First-principles data

ilmenite-type zinc metasilicate (R-3); SOGGA (remark: doubtful); direction-averaged hole mass mh (harmonic mean) 2.288 m0
C10H16N2O3Te4 (C2/c); rVV10 (remark: doubtful: two programs disagree under rVV10); direction-averaged hole mass mh (harmonic mean) 3.768 m0
triclinic C6H8B2O4 (P-1), +2.4% (010) biaxial strain; mTASK (remark: doubtful); direction-averaged hole mass mh (harmonic mean) 2.081 m0
molybdenum trioxide-II (P2_1/m), +3% shear deformation between [100] and [010]; rev-vdW-DF2 (remark: doubtful); direction-averaged hole mass mh (harmonic mean) 1.740 m0
monoclinic tetraphosphorus nonasulfide (P2_1/c), +1% uniaxial strain parallel to [100]; r²SCAN+D4 (remark: doubtful); direction-averaged hole mass mh (harmonic mean) 3.536 m0
Ga2BN3 (Imm2), at 10 GPa; WC; direction-averaged hole mass mh (harmonic mean) 0.520 m0
Na2CdBr4 (Cmmm); HSE06 (remark: doubtful); direction-averaged hole mass mh (harmonic mean) 1.896 m0
CdCN2 (R-3m); LDA (remark: doubtful); direction-averaged hole mass mh (harmonic mean) 0.812 m0
NaLaZr2O6 (R3); PBEsol; direction-averaged hole mass mh (harmonic mean) 3.501 m0
monoclinic Al4TeSe5 (C2); LDA; direction-averaged hole mass mh (harmonic mean) 1.025 m0
trigonal ScGe2BiTe5 (P3m1), -3% biaxial strain parallel to (0001), zero out-of-plane strain; TASK; direction-averaged hole mass mh (harmonic mean) 0.091 m0
triclinic C18H10Cl2O2S2 (P-1), under 1 GPa pressure; rVV10 (remark: doubtful); direction-averaged hole mass mh (harmonic mean) 4.242 m0
Cs2AlInC4O12 (P-1), on the lattice of Cs2AlGaC4O12; rMS-RPBEl (remark: doubtful); direction-averaged hole mass mh (harmonic mean) 4.417 m0
Ca3MgMo4O16 (C2), +1.5% shear strain between [001] and [010]; r2SCAN (remark: doubtful); direction-averaged hole mass mh (harmonic mean) 4.283 m0
monoclinic Mg2ZrHfN4 (P2/m); rVV10; direction-averaged hole mass mh (harmonic mean) 0.482 m0
trigonal Pb2Mg2SSe3 (P3m1), in the Pb2Cd2SSe3 lattice; r2SCAN; direction-averaged hole mass mh (harmonic mean) 0.649 m0
As4S2TeSeCl4 (Cm); r²SCAN+D3(BJ); direction-averaged hole mass mh (harmonic mean) 1.321 m0
monoclinic Sr4PBr5 (C2/m); PBEsol; direction-averaged hole mass mh (harmonic mean) 0.808 m0; polycrystalline shear modulus in the Voigt-Reuss-Hill approximation 10.33 GPa; E_VRH 25.95 GPa; Poisson's ratio (Hill) 0.257; longitudinal sound speed in the polycrystalline material 2.904 km s⁻¹
K4OBr2 (I4/mmm), +3% uniaxial strain along [110]; r2SCAN (remark: doubtful); direction-averaged hole mass mh (harmonic mean) 1.646 m0
tetragonal LiO2F (P4_2/ncm); r²SCAN+D3(BJ); direction-averaged hole mass mh (harmonic mean) 4.843 m0
tetragonal AgAsF4 (P4/mmm); HSE06 (remark: doubtful); direction-averaged hole mass mh (harmonic mean) 5.084 m0
monoclinic Cd4SnSiO8 (P2/m); r2SCAN; direction-averaged hole mass mh (harmonic mean) 5.668 m0
tetragonal MgHgGe2P4 (I-4); PBEsol; direction-averaged hole mass mh (harmonic mean) 0.230 m0; polycrystalline shear modulus in the Voigt-Reuss-Hill approximation 34.04 GPa; E_VRH 88.21 GPa; elastic tensor component C11 105.9 GPa; elastic tensor component C12 56.91 GPa
tetragonal SrAu2O2 (I4_1/amd); r2SCAN; direction-averaged hole mass mh (harmonic mean) 0.363 m0
trigonal CaZrSeO6 (P312), +1.6% (11-20) biaxial strain; GLLB-SC (remark: doubtful); direction-averaged hole mass mh (harmonic mean) 6.465 m0
LiLaSe2 (R-3m); PBEsol; direction-averaged hole mass mh (harmonic mean) 0.771 m0; polycrystalline shear modulus in the Voigt-Reuss-Hill approximation 20.65 GPa; E_VRH 52.90 GPa; elastic tensor component C11 81.89 GPa; elastic tensor component C12 29.49 GPa
trigonal Sr3Al3Ge2TaO14 (P321); r2SCAN (remark: doubtful); direction-averaged hole mass mh (harmonic mean) 3.060 m0
rhombohedral BaLi4Bi2 (R-3m); r2SCAN; direction-averaged hole mass mh (harmonic mean) 0.260 m0
monoclinic C4H9PO4S (Pc); rVV10; direction-averaged hole mass mh (harmonic mean) 1.773 m0
monoclinic BePbHgSe3 (Cm); r2SCAN; direction-averaged hole mass mh (harmonic mean) 0.716 m0
cubic SrCaY4O8 (F-43m), -2.4% (001) biaxial strain; r2SCAN; direction-averaged hole mass mh (harmonic mean) 1.552 m0; ΔE vs. the undeformed cell 8.398 meV atom⁻¹; average in-plane stress (σxx + σyy)/2 (tensile > 0) -3.357 GPa
α-boron, under uniaxial strain of +1.6% in the [11-20] direction, other dimensions fixed; r2SCAN; direction-averaged hole mass mh (harmonic mean) 0.285 m0; ΔE vs. the undeformed cell 2.426 meV atom⁻¹; uniaxial stress (+ tensile, − compressive) 6.764 GPa [experiment: unstrained B (β-rhombohedral, R-3m): hole mass 1.8 m_e]